First-principles data

Calculations on CsRbBr2F2 (#107) (under 4 GPa pressure) with DFT-LDA yield a calculated band gap Eg of 2.2 eV.
With GGA-PBEsol, we obtain for SrRuIrSi2 (#119) a calculated band gap Eg of 0.0 eV.
With HISS, we obtain for LiSrZnF6 (#149) (+1.5% isotropic strain within the (0001) plane) a calculated band gap Eg of 0.0 eV.
With HISS+SOC, we obtain for Ac4AsPH4Br2 (#12) a calculated band gap Eg of 2.4 eV.
With mTASK, we obtain for CsAlSe2 (#15) a calculated band gap Eg of 5.6 eV.
With r2SCAN+rVV10, we obtain for Zr3S2Se4 (R3) (+2% uniaxial strain along [0001]) a calculated band gap Eg of 0.8 eV.
Calculations on AgC2Se2O6F6 (#2) with r²SCAN yield a calculated band gap Eg of 0.0 eV.
With rVV10, we obtain for WReSe3Te (P3m1) a calculated band gap Eg of 0.0 eV.
With TASK, we obtain for Li2SrSe2 (#164) a calculated band gap Eg of 4.5 eV.
With r²SCAN, we obtain for SrAu2Al3 (#191) a calculated band gap Eg of 0.0 eV.
With HSEsol, we obtain for CuIn3P2Se2 (#115) a calculated band gap Eg of 0.8 eV.
With HSE, we obtain for MgTiIrAl (#216) a calculated band gap Eg of 1.6 eV.
Calculations on Sr2ZnO2Br2 (#12) (+1% isotropic strain within the (100) plane) with HSE yield a calculated band gap Eg of 5.1 eV.
With r²SCAN, we obtain for HfAuCu (#129) (in the unit cell of HfPdCu) a calculated band gap Eg of 0.0 eV.
Calculations on Mg2Cd2HgS5 (Imm2) with HSE yield a calculated band gap Eg of 2.5 eV.
With HSE, we obtain for CaYIr2Ga (#44) (shear strain of +3% between the [001] and [100] directions) a calculated band gap Eg of 0.0 eV.